DFT results

GGA-PBE gives ZrNb3O8 [C222] (on the lattice of ZrTi3O8) a DOS within ~0.4 eV of EF of 0.586 states/eV per atom.
r2SCAN+rVV10 gives GeSiC2 [P-6m2] a V/N of 15.0 A^3/atom.
MACE-MPA-0 (machine-learned potential) predicts that Li2CdSnPb2 [R3m] has a lowest optical-branch frequency at the BZ center (negative for an imaginary mode) of 40.88 1/cm.
GGA-PBE predicts that Cr2PAs [P-6m2] (at 4.5 GPa) has a DOS within ~0.2 eV of EF of 0.702 states/eV per atom, a spin polarisation of the electronic states near the Fermi level of 19.26 % and a maximum spin magnetic moment on a single atom of 2.062 μB.
MACE-MPA-0 (machine-learned potential) gives TaMoO4 [P21/c] (+1.12% shear strain between [001] and [010]) an E_strained − E_unstrained of 0.470 meV/atom and a stress in shear of 1.180 GPa.
GGA-PBE predicts that AgCuCr2Se4 [Cm] has a magnetization M of 0.75 Bohr magnetons per atom.
GGA-PBEsol gives TaNb2W3 [P1] a DOS within ~0.4 eV of EF of 0.677 states/eV per atom and an energy per atom referenced to the Amm2 atomic arrangement of -3.191 meV/atom.
GGA-PBEsol gives CuZr [Cm] (+1.2% biaxial strain in the (100) plane) a V/N of 17.0 A^3/atom.
GGA-PBEsol gives Ruddlesden–Popper Li2SrNb2O7 [I4/mmm] a ΔHf of -2.79 eV/atom.
GGA-PBEsol predicts that SnSiO3 [R-3] has a hole conductivity effective mass (directional harmonic mean) of 0.454 mₑ.
WC predicts that Hf2MoWSi8 [C222] (on the lattice of Ti2MoWSi8) has a DOS within ~0.4 eV of EF of 0.299 states/eV per atom.
GGA-PBEsol gives SmRu3Si2 [P6/mmm] a DOS within ~0.2 eV of EF of 2.022 states/eV per atom, a spin polarisation of the electronic states near the Fermi level of 61.70 % and a maximum spin magnetic moment on a single atom of 5.276 μB.
PBE0 gives inverse perovskite Ba3PbO a calculated VBM–CBM gap of 0.00 eV.
GGA-PBEsol predicts that InGaSb2 [Ima2] has a V/N of 31.6 A^3/atom.
rVV10 gives WMoSe2Te2 [P3m1] (+0.75% biaxial strain in the (0001) plane) an E_strained − E_unstrained of 1.397 meV/atom and an average of the two in-plane principal stresses (tension taken as positive) of 1.221 GPa.
GGA-PBEsol gives strontium orthovanadate [R-3m] (+1.2% uniaxial strain along [0001]) an effective mass of electrons of 2.01 mₑ.